Computed values

HSE predicts that ScZrMoO6(110) surface (P4_2nm, no. 102) (O-terminated, with 2 O beneath, from the bulk band edges) has an EA of 4.66 eV. r²SCAN predicts that the (10-12) surface of BiRu2O6 (P-31m) (ending in O over Ru, from the bulk band edges) has an EA of 5.69 eV. HSE gives double perovskite Sr2GdRuO6(10-1) surface (O-terminated, with O and O beneath, from the bulk band edges) an EA of 3.79 eV. r²SCAN gives the (001) face of Lu2O2(O2) (C2/m, no. 12) (O-terminated, with Lu beneath, from the bulk band edges) an EA of 1.54 eV. HSE gives the (0001) surface of Co3InSnS2 (R-3m) (ending in In over S, from the bulk band edges) an EA of 4.41 eV. HSE gives the (001) surface of SrMnGe (P4/nmm) (ending in Sr over Ge, from the bulk band edges) an EA of 1.73 eV. HSE predicts that SrNb8O14(110) surface (Pbam, no. 55) (Nb-terminated, with 2 O beneath, from the bulk band edges) has an EA of 3.92 eV. r²SCAN predicts that Al2Ge2O7(100) surface (P2_1/c, no. 14) (O-terminated, with Al beneath, from the bulk band edges) has an EA of 4.72 eV. r²SCAN+U+rVV10 predicts that Ni(N2H5)2(SO4)2(100) surface (P-1, no. 2) (terminated by O (out of SO2), with H, SO (out of SO2) and O beneath, from the bulk band edges) has an EA of 3.70 eV. r²SCAN gives Ca2Ru3O8(110) surface (C2/m, no. 12) (O-terminated, with O and Ca beneath, from the bulk band edges) an EA of 4.14 eV. HSE gives the (101) surface of Bi2Se3 (P21/m) (ending in Bi2Se3 over Bi2Se3, from the bulk band edges) an EA of 4.27 eV. HSE predicts that the (110) surface of Ag2Ga2Te3S (C2) (ending in Ag over Te, from the bulk band edges) has an EA of 3.88 eV. r²SCAN predicts that CaMg3SiN4(110) surface (I4_1/a, no. 88) (N-terminated, with Ca, Ca and N beneath, from the bulk band edges) has an EA of 0.97 eV. HSE predicts that rhombohedral NaAsF6(01-12) surface (R-3, no. 148) (F-terminated, with 2 F beneath, from the bulk band edges) has an EA of 3.40 eV. HSE gives the (10-14) surface of CaSnO3 (R-3) (ending in O over 2 O, from the bulk band edges) an EA of 3.04 eV. HSE gives 3R-CuCrO2(01-15) surface (terminated by a half-occupied layer of Cu, with CrO2 beneath, from the bulk band edges) an EA of 2.08 eV. HSE predicts that the (101) surface of In3AlSb4 (I-42m) (ending in Sb over In, from the bulk band edges) has an EA of 3.86 eV. r²SCAN gives Ca3Zr2O7(110) surface (Cmcm, no. 63) (Ca-terminated, with ZrO4 beneath, from the bulk band edges) an EA of 0.56 eV. HSE predicts that Sr3Fe2WO9(100) surface (C2/m, no. 12) (O-terminated, with O beneath, from the bulk band edges) has an EA of 3.61 eV. r²SCAN+U gives the (010) surface of V4OF11 (P1) (ending in 2 F over V2OF, from the bulk band edges) an EA of 6.25 eV. r²SCAN+U predicts that Na2Mn(SO4)2(11-1) surface (C2/c, no. 15) (Na-terminated, with O, O and SO2 beneath, from the bulk band edges) has an EA of 0.82 eV. r²SCAN predicts that La4MnOS6(10-10) surface (P6_3mc, no. 186) (terminated by a half-occupied layer of Mn, with S beneath, from the bulk band edges) has an EA of 3.44 eV. HSE gives Ge3SeS2(100) surface (P2_1/m, no. 11) (Ge-terminated, with Se and GeS beneath, from the bulk band edges) an EA of 3.71 eV. r²SCAN+rVV10 predicts that the (10-1) surface of BiTeSe (C2/m) (ending in Te over Bi, from the bulk band edges) has an EA of 4.57 eV.